Simulation summary

| Crystal | Space group | Theory | Mean atomic volume [Å³/atom] |
|---|---|---|---|
| trigonal MgCaSrBaSi$_2$O$_8$ | P3m1 | DFT (r2SCAN) | 12.8 |
| cubic Al$_7$Ni$_{16}$Zr$_6$ | Fm-3m | DFT (r2SCAN) | 13.5 |